interstitially incorporated O2 molecule in amorphous indium-zinc oxide (In:Zn molar ratio of 2:1), at a site beside a void where it rests at charge 0 as a triplet O2 molecule, with O bonded to Zn at 2.18 Å, In at 2.62 Å, and O bonded to In at 2.59 Å
functional: DFT-HSE06
remark: a learned potential made the glass; not checked against measurements, and a related check on crystals missed; one site in one model; includes a lasting rearrangement of the glass
effective U parameter (correlation energy): 0.96 eV

cubic diamond (C), point defect Al(i), lowest-energy state along the hop path
functional: DD-r2SCAN
remark: the same calculation in r2SCAN missed its lab check
Ω_rel for q = +1 with EF at the valence-band maximum: 15.1 Å3
charge-state +1 relaxation volume, Fermi level pinned to the conduction band edge: 15.9 Å3